[RPBE ΔSCF on r2SCAN+rVV10 geometries] Mo(110) (clean surface), C atom (in CH3Si; bonded to 3 H and Si) of reacted SiMeCl3 (split into CH3Si (on Mo) and 3 × Cl (on Mo)), coverage 0.89 × 10¹⁴ cm⁻² (remark: its lab check passed, but had no case like this; other products may be lower): C 1s core-level binding energy (CLBE, Fermi-level reference, aligned to one measured peak) = 284.11 eV